Computed values

## Hf4MnBi2 [I4/mcm]
r2SCAN meta-GGA results
DOS at E_F with SOC: 0.49 per eV per atom

## YAuGa [P63/mmc]
r2SCAN meta-GGA results
DOS at E_F with SOC: 0.40 per eV per atom

## Y2InSn [P4/mmm]
r2SCAN meta-GGA results
DOS at E_F with SOC: 0.66 per eV per atom

## Ir [R-3m]
r2SCAN meta-GGA results
DOS at E_F with SOC: 1.06 per eV per atom
cohesive energy per atom with spin-orbit coupling (SOC): 6.33 eV/atom
lab value: Ir (Fm-3m): cohesive energy = 665 kJ/mol (enthalpy of atomization)

## ordered ScPt2Sn0.5Si0.5 [Amm2]
r2SCAN meta-GGA results
DOS at E_F with SOC: 0.26 per eV per atom

## CrRh5Pt6 [Immm]
r2SCAN meta-GGA results
DOS at E_F with SOC: 1.29 per eV per atom
cohesive energy per atom with spin-orbit coupling (SOC): 5.17 eV/atom

## Ca2PtCuAl4 [Amm2]
r2SCAN meta-GGA results
DOS at E_F with SOC: 0.39 per eV per atom
cohesive energy per atom with spin-orbit coupling (SOC): 4.09 eV/atom

## Ti4SnC2Bi [P-6m2]
r2SCAN meta-GGA results
DOS at E_F with SOC: 0.59 per eV per atom

## Pt6Cu5Si [Immm]
r2SCAN meta-GGA results
DOS at E_F with SOC: 0.35 per eV per atom
cohesive energy per atom with spin-orbit coupling (SOC): 4.89 eV/atom

## Sr8Pd3Pt2 [Cmmm]
r2SCAN meta-GGA results
DOS at E_F with SOC: 0.13 per eV per atom

## Sc2Pt9Sb [P4/mmm]
r2SCAN meta-GGA results
DOS at E_F with SOC: 0.46 per eV per atom

## Ca2Pt2Ge [C2/c]
r2SCAN meta-GGA results
DOS at E_F with SOC: 0.46 per eV per atom

## Bi8S9 [R-3m]
r2SCAN+rVV10 results
DOS at E_F with SOC: 0.08 per eV per atom

## Cu14AuZn [Amm2]
r2SCAN meta-GGA results
DOS at E_F with SOC: 0.29 per eV per atom

## ScCrPt6 [P4/mmm]
r2SCAN meta-GGA results
DOS at E_F with SOC: 1.02 per eV per atom
cohesive energy per atom with spin-orbit coupling (SOC): 5.48 eV/atom

## AuBe5 [F-43m]
r2SCAN meta-GGA results
DOS at E_F with SOC: 0.15 per eV per atom

## Li3TiPt4 [I4/mmm]
r2SCAN meta-GGA results
DOS at E_F with SOC: 0.26 per eV per atom
cohesive energy per atom with spin-orbit coupling (SOC): 4.50 eV/atom

## Zr2FeIr [Fm-3m]
r2SCAN meta-GGA results
DOS at E_F with SOC: 0.44 per eV per atom
cohesive energy per atom with spin-orbit coupling (SOC): 6.09 eV/atom

## Sr4AgAu [P4/mmm]
r2SCAN meta-GGA results
DOS at E_F with SOC: 0.81 per eV per atom

## CaY3Te4 [Cmmm]
r2SCAN+rVV10 results
DOS at E_F with SOC: 0.51 per eV per atom

## BaMgSn6 [P4/mmm]
r2SCAN meta-GGA results
DOS at E_F with SOC: 0.56 per eV per atom

## Hf4BiSbAs2 [P-6m2]
r2SCAN meta-GGA results
DOS at E_F with SOC: 0.22 per eV per atom

## Ca5PtGe2 [I4/mcm]
r2SCAN meta-GGA results
DOS at E_F with SOC: 0.31 per eV per atom

## VTe2 [R-3m]
r2SCAN+rVV10 results
DOS at E_F with SOC: 0.15 per eV per atom

## Sc6Sn2P [P-62m]
r2SCAN meta-GGA results
DOS at E_F with SOC: 0.81 per eV per atom

## Ba6Sn2Ge [P-62m]
r2SCAN meta-GGA results
DOS at E_F with SOC: 0.02 per eV per atom

## AgTiTe3 [P21/m]
r2SCAN+rVV10 results
DOS at E_F with SOC: 0.37 per eV per atom

## CaLaSb [I4/mmm]
r2SCAN+rVV10 results
DOS at E_F with SOC: 0.52 per eV per atom

## Y2Pt5Cu2Ga [P4/mbm]
r2SCAN meta-GGA results
DOS at E_F with SOC: 0.25 per eV per atom

## ZrIrIn2 [Cmcm]
r2SCAN meta-GGA results
DOS at E_F with SOC: 0.24 per eV per atom

## NaHgPbAs [F-43m]
r2SCAN+rVV10 results
DOS at E_F with SOC: 0.06 per eV per atom

## Li2CrUSe4 [P2/m]
r2SCAN meta-GGA results
DOS at E_F with SOC: 0.29 per eV per atom